## GaAs [F-43m], in tension along [210], other stresses relaxed
r2SCAN results
d_min(Ga–As) at peak stress (neighbor pairs of the unstrained lattice): 2.46 angstrom
length of the longest original Ga–As bond at the stress maximum: 2.73 angstrom